Computed values

Q: What does PET-OMAD-S (machine-learned potential) give for the (10-10) surface of Ti2ZnAl3 (P63/mmc) (13.3 Å film)?
A: The surface energy is 1.75 J/m2.

Task: estimate the rMS-RPBEl result for the (110) surface of Ta2Mo (I4/mmm) (11.3 Å film).
Answer: density of states within about 0.2 eV of the Fermi level 0.873 states/eV per atom

Experimentally, Cu2GeS3 (Cc) has a Debye temperature of 254 K (300 K). Experimentally, Cu2GeS3 (high-temperature cubic, F-43m) has a longitudinal speed of sound of 5.66 km/s (polycrystal, ultrasonic).
Q: What does SevenNet-0 (machine-learned potential) give for Cu2GeS3 (Cmc21)?
A: The shear modulus (Hill average) is 21.90 GPa, the Young's modulus (Hill average) is 59.63 GPa, the Poisson's ratio (Hill average) is 0.362, the longitudinal speed of sound in a polycrystal is 4.817 km/s, the transverse speed of sound in a polycrystal is 2.242 km/s and the elastic Debye temperature is 282.7 K.

Task: estimate the DFT-r2SCAN result for Fe3CoPt4 (P4/mmm, no. 123).
Answer: density of states within about 0.2 eV of the Fermi level 0.623 states/eV per atom, spin polarisation near the Fermi level -56.24 % and largest spin moment on one atom 3.283 μB